Co3Ni (No. 194), (10-10) face, film thickness 8.5 Å by DFT-HSE06 -> theoretical VBM–CBM gap 0.00 eV
Fe2CoNi3 (No. 164), (10-10) face, film thickness 8.5 Å by DFT-HSE06 -> theoretical VBM–CBM gap 0.00 eV
YNbN2O (No. 46) by DFT-HSE06 -> theoretical VBM–CBM gap 2.17 eV
MgAgCl3 (No. 148), (11-20) face, film thickness 6.5 Å by DFT-r2SCAN -> theoretical VBM–CBM gap 3.69 eV
Y2RuIn3 (No. 194), (10-10) face, film thickness 5.0 Å by DFT (LDA) -> theoretical VBM–CBM gap 0.00 eV
In3NAsSb (No. 8) by DFT-HSE06 -> theoretical VBM–CBM gap 0.00 eV
BaZnSi (P63/mmc) by DFT-HSE06 -> theoretical VBM–CBM gap 0.00 eV
VPt3S2Se6 (No. 6), nanosheet, layer count 2 by r2SCAN+D3(BJ) (remark: doubtful: the gap is so narrow that the bands may be crossed or inverted) -> theoretical VBM–CBM gap 0.14 eV